GGA-PBEsol predicts that a neutral Ag-on-Ga antisite defect (9-fold site) in Ag$_6$InGa$_8$ in R-3, #148 (supercell of 30 atoms) (remark: doubtful) has a density of states N(E) averaged over approximately E$_F$ ± 0.4 eV of 0.295 states/eV per atom.
r²SCAN+SOC predicts that a neutral Ba-on-Ti antisite defect in Ba$_2$Ti$_2$O$_5$ in P4/mmm, #123 (supercell of 36 atoms) has a density of states N(E) averaged over approximately E$_F$ ± 0.4 eV of 0.325 states/eV per atom.